Calculated properties

compound & system & functional & remark & mean bond length of Sc [Å] & shortest bond of Sc [Å] & effective coordination number of Sc & largest displacement of Sc from its ideal site [Å] & largest displacement of O from its ideal site [Å] \\
\hline
a (001) superlattice of perovskite SrTiO3 and LaScO3 & 1 and 1 cation planes in turn, stress-free, space group Pc & r2SCAN+rVV10 & not checked against measurements & 2.071 & 2.025 & 5.9 & 0.07 & 0.52 \\